| compound | symmetry | system | theory | remark | result |
|---|---|---|---|---|---|
| In-Zn-O in the amorphous phase (In:Zn at. ratio 5:1) | - | mean spectrum of 8 random O atoms, melt-quench model no. 6, without defects, 1 eV smearing, energy calibration from the experimental ZnO peak position | r2SCAN with a full core hole | not checked against measurements; a learned potential made the glass | peak cross-section of the O K-edge absorption (1st of 2 peaks) 1.05 Mb; peak cross-section of the O K-edge absorption (2nd of 2 peaks) 0.71 Mb |
| 3-atom Zn cluster on the Rh(111) surface | - | no chemical reaction with the support | r2SCAN+rVV10 | this method missed its lab check; the slab's magnetism may be an artefact | energy of the heaped or upright form less the flat-lying form 1.49 eV |
| reaction CoH(PF3)4* → Co(PF3)4* + H* on Co/Si-terminated CoSi(100) precovered with 10.2 H per nm² | - | simulation cell of 1.56 nm² in the surface plane | harmonic transition-state theory on rev-vdW-DF2 | this method missed its lab check on clean surfaces' barriers; the barrier may be too high, as the path starts above the reactants' lowest state; no saddle, and the path may rise further; may be too fast, as any rise to the separated fragments isn't counted | log10 of the forward rate constant in s⁻¹ (200 °C) 6.9; log10 of the forward rate constant in s⁻¹ (300 °C) 7.8; log10 of the forward rate constant in s⁻¹ (400 °C) 8.5; log10 of the reaction probability per collision from the gas (300 °C, if the layer doesn't block it) -5.1 |
| (CH3)3CNH2* dissociating to CH3C(CH2)(CH3)NH2* + H* on Ir(111) at 2.5 Me-amd/nm² | - | 1.61 nm² cell, Me-amd: N,N'-dimethylacetamidinate | r2SCAN+rVV10//rev-vdW-DF2 | the same calculation in rev-vdW-DF2 missed its lab check on clean surfaces' barriers; the clean surface's cell may differ in width | energy of the transition state less that on the clean surface, both relative to the gas 0.74 eV |
| hydroxylated (0001)-oriented α-Al2O3 slab with 5.1 singly coordinated and 5.1 bridging OH groups per nm² | - | N atom (bonded to 2 C, and to Al of the surface) of intact adsorbed pyridine, adsorbed at a surface density of 0.73 × 10¹⁴ per cm² | PBEsol ΔSCF on r2SCAN+rVV10 geometries | a bond of the surface opens | core-level N 1s binding energy (from the vacuum level of the adsorbate-free surface, calibrated to one measured line) 406.22 eV |
| the gas-phase ion-pair formation e⁻ + SnF4(C2H4) → SnF3(C2H4)⁺ + F⁻ + e⁻ | - | - | CCSD(T)//ωB97X-D3(BJ) | not checked against measurements | thermochemical threshold energy at 0 K 9.41 eV |
| Ga-Zn-O in the amorphous phase (Ga:Zn at. ratio 5:1) | - | Ga atom (bonded to 4 O; to 6 O without the defect; 2.53 Å from the defect) at interstitial H (charge -1; as a hydroxyl; nearest metals Ga at 2.5 Å, Ga at 2.5 Å, Ga at 2.5 Å, Zn at 2.6 Å and Ga at 3.2 Å) | HSE06 on r2SCAN geometries | such values missed their lab check; a learned potential made the glass; metals trap two of the electrons | quadrupole coupling C_Q of ⁷¹Ga 25.3 MHz |
| Ag at the Σ5 (210)[001] symmetric tilt grain boundary in bcc W | - | one solute atom per 0.90 nm² | r2SCAN | not checked against measurements | free-surface segregation energy from a substitutional site in bulk W (negative if bound) (solute at its most stable site on either fracture surface) -3.49 eV |
| adsorbed Al(iPr-amd)(C2H5)2 on NiAl(100) with Al termination | - | iPr-amd: N,N'-diisopropylacetamidinate | detailed balance with unit sticking on optB88-vdW//rev-vdW-DF2 | the same calculation in rev-vdW-DF2 missed its lab check on binding energies; a bond is so stretched that an adsorbate may be little more than its pieces | log10 of the desorption rate constant in s⁻¹ (200 °C) -2.2; log10 of the desorption rate constant in s⁻¹ (300 °C) 2.1; log10 of the desorption rate constant in s⁻¹ (400 °C) 5.1 |
| zircon-type hafnium(IV) silicate | - | La–Y complex (La_Hf–Y_Hf), most favourable atomic arrangement for each defect charge | HSE06 | the supercell may bias an open shell's anisotropy; not checked against measurements | lowest principal value of the elastic dipole (positive if it expands the crystal) (charge +1, Fermi level at the valence band top) 34.8 eV; middle principal value of the elastic dipole (positive if it expands the crystal) (charge +1, Fermi level at the valence band top) 40.2 eV; highest principal value of the elastic dipole (positive if it expands the crystal) (charge +1, Fermi level at the valence band top) 47.0 eV |
| Al4Sb3As | P-43m | Ni dopant on an Al site, ordered alloy | r2SCAN+rVV10 with HSE06 band edges | this method missed its lab check on levels | zero phonon line (electron capture at charge 0) 1.06 eV; relaxation energy (electron capture at charge 0) 0.10 eV; emission width at 300 K (electron capture at charge 0) 0.17 eV |
| gas-phase dissociation S(OH)(OtBu) → S(OH) + OtBu | - | - | ωB97M-V//ωB97X-D3(BJ) | not checked against measurements | bond dissociation energy at 0 K 2.83 eV |
| a-In–Ga–Zn–O with cation ratio In:Ga:Zn = 3:2:1 | - | In atom (bonded to 5 O and 1 H; to 6 O without the defect; 2.24 Å from the defect) at an O vacancy holding two H (charge +2; as one H on metal and a hydroxyl; the missing O was bonded to 3 In and 1 Ga; nearest metals In at 2.1 Å, In at 2.2 Å, Ga at 2.4 Å, In at 2.4 Å and Ga at 3.7 Å) | r2SCAN | not checked against measurements; a learned potential made the glass; without the cell's charged background, about 0.2 eV higher per unit of positive charge; with the core hole its sign may differ | initial-state In 1s binding-energy shift (relative to its element's mean in the defect-free film) 0.22 eV; initial-state In 1s binding-energy shift (relative to the same atom without the defect) 0.43 eV |
| Si-Si bond-breaking attack of HF2⁻(aq) on the SiH(SiH3)2-SiH3 cluster model of silicon | - | 1 additional explicit water molecule(s), etchant 1 mol/L, associative pathway | ωB97M-V/SMD//B3LYP-D4 | this method missed its lab check; rough, as its top isn't a saddle; with so few waters the barrier may be far off | gas-phase electronic part of the Gibbs energy barrier at 25 °C -7.1 kJ/mol; continuum solvation part of the Gibbs energy barrier at 25 °C 75.5 kJ/mol; zero-point part of the Gibbs energy barrier at 25 °C 0.5 kJ/mol; thermal enthalpy part of the Gibbs energy barrier at 25 °C 1.9 kJ/mol; entropic (-TΔS) part of the Gibbs energy barrier at 25 °C 44.7 kJ/mol |
| monoclinic zirconium(IV) oxide | - | Mg–Ti complex (Mg_Zr–Ti_Zr), charge -1, spin 1/2, about C1 symmetry, nucleus: O with 1 Mg at 2.17 Å and 2 Zr at 2.21 to 2.26 Å, with the most spin | HSE06 | this charge is never the stable one | net p spin on the atom (in its PAW sphere) 0.685 electrons |
| single Pt adatom at a square-microfacet (A-type) step on the Zr(0001) surface | - | - | PBEsol | - | energy at the step's foot relative to the terrace -0.569 eV |
| β-gallium sesquioxide | C2/m | native O interstitial, net spin moment: 1 μB for charge -1, 0 μB for charge -2, metastable defect configuration for charge -2 | HSE06 | one charge is never the lowest (negative U); such values missed their lab check | relaxation energy (charge -1, from the geometry of charge -2) 1.92 eV; Huang Rhys factor (charge -1, from the geometry of charge -2) 72; effective phonon energy (charge -1, along the -1/-2 configuration coordinate) 24 meV; relaxation energy (charge -2, from the geometry of charge -1) 2.20 eV; Huang Rhys factor (charge -2, from the geometry of charge -1) 63; effective phonon energy (charge -2, along the -1/-2 configuration coordinate) 32 meV |
| clean (001) face of TiSi2 in the C54 structure | - | surface Ti atom (bonded to H and 8 Si, and to Si of the adsorbate; level with the adsorbate-free surface's top heavy atom) beside intact adsorbed SiH2, adsorbed at a surface density of 0.64 × 10¹⁴ per cm² | PBEsol ΔSCF on r2SCAN+rVV10 geometries | its lab check passed, but had no case like this; the thin slab distorts; the surface is metastable, as it has a lower form | core-level Ti 2p3/2 binding-energy shift (relative to the substrate's own line) 0.38 eV |
| pristine CoSi2(111) terminated by a complete Si–Co–Si triple layer | - | C atom (in C4CoO4; bonded to O and Co, and to Co of the surface) of reacted Co2(CO)8 (split into 2 × C4CoO4 (on Co and Si)), adsorbed at a surface density of 0.91 × 10¹⁴ per cm² | PBEsol ΔSCF on r2SCAN+rVV10 geometries | not checked against measurements; other products may be lower | core-level C 1s binding-energy shift (relative to C bonded to O and Co in gaseous Co2(CO)8, a mean over 6 such atoms, after adding the adsorbate-free surface's work function) -2.70 eV |
| protolytic cleavage of a ligand from GaF3 by CH3CH(CH3)OH yielding Ga(CH3CH(CH3)O)F2 and HF in the gas phase | - | - | PW6B95-D3(BJ)//ωB97X-D3(BJ) | - | reaction enthalpy at 298 K 10.2 kJ/mol |
| Al(CH3)2Cl adsorbed on the (10-11) facet of Ni2Al3 with Al as the terminating layer | - | - | detailed balance with unit sticking on optB88-vdW//rev-vdW-DF2 | the same calculation in rev-vdW-DF2 missed its lab check on binding energies | log10 of the desorption rate constant in s⁻¹ (200 °C) -0.2; log10 of the desorption rate constant in s⁻¹ (300 °C) 3.0; log10 of the desorption rate constant in s⁻¹ (400 °C) 5.1 |
| vacant As site close to the coherent, pseudomorphic Al0.25Ga0.75As/GaAs(001) interface | - | 5.0 Å into the Al0.25Ga0.75As from interface 1, at a site bonded to 1 Al + 3 Ga, Fermi level at the VBM of GaAs, against grey As | r2SCAN | one site in one model; not checked against measurements | formation energy (charge +3) 4.08 eV; formation energy (charge +2) 3.85 eV; formation energy (charge +1) 3.37 eV |
| aqueous equilibrium [Ca(H2O)8]²⁺ + C10H12N2O8⁴⁻ ⇌ [Ca(C10H12N2O8)(H2O)2]²⁻ + 6 H2O | - | ligand, in any protonation state: ethylenediaminetetraacetate | ωB97M-V/SMD//B3LYP-D4 with 12 explicit outer waters | this method missed its lab check; the method's mean absolute error on like measurements is 2.5 log units | log10 of the binding constant at 25 °C 25.4; standard Gibbs energy of reaction at 25 °C -144.9 kJ/mol |
| Ni(111) (clean surface) | - | ordered monolayer of the amine C12H27N (R-NH2 → RNH2*, R = dodecyl), Γ = 3.85 molecules nm⁻², 1/cell | rev-vdW-DF2 | this kind of calculation missed its lab check | monolayer thickness (from the uncoated surface's top atom to the molecules', not counting H) 11.6 Å |